pristine TiN(100), reaction Mo(CO)6 → Mo(CO)5* + CO* at a full inhibitor layer of acetic acid (bound by AcOH → C2H3O2* + ½ H2; 5.6 per nm²), A = 1.78 nm² per cell
functional: r²SCAN+rVV10
remark: not checked against measurements
ETS relative to the separated reactants: 1.15 eV
reaction barrier from the adsorbed state: 1.65 eV
change in transition-state energy on inhibition, inhibited minus uninhibited, most favourable site on each surface: 2.23 eV
E(adsorbed products) − E(separated reactants): 0.93 eV